unsupported (001) nanosheet comprising 4 cationic layers of orthorhombic Pca21-HfO$_{2}$, polar axis c, with 1 × (OH⁻ added on the positive face and H⁺ added on the negative face) per 26 Å² cell by PBEsol on r²SCAN+rVV10 geometries (remark: not checked against measurements; rough, as the bare film leaves this phase) → ΔE per surface charge pair added by H$_{2}$O uptake, vs. the bare slab (negative if favorable) -1.236 eV
unsupported (001) nanosheet comprising 8 cationic layers of orthorhombic Pca21-ZrO$_{2}$, polar axis c, 1×2 cell, with 1 × (O²⁻ added on the positive face and O²⁻ taken off on the negative face) per 53 Å² cell by r²SCAN on r²SCAN+rVV10 geometries (remark: not checked against measurements; rough, as the bare film leaves this phase) → energy change relative to the bare film per pair of surface charges added (negative = favorable) 2.484 eV
unsupported (001) nanosheet comprising 6 cationic layers of orthorhombic Pca21-Hf$_{0.5}$Zr$_{0.5}$O$_{2}$, polar axis c, Hf and Zr in alternate planes, 1×2 cell, with 1 × (O²⁻ added on the positive face and O²⁻ taken off on the negative face) per 53 Å² cell by LDA on r²SCAN+rVV10 geometries (remark: not checked against measurements; it may have no barrier to the lower form; rough, as the bare film leaves this phase; only metastable) → energy change relative to the bare film per pair of surface charges added (negative = favorable) 1.486 eV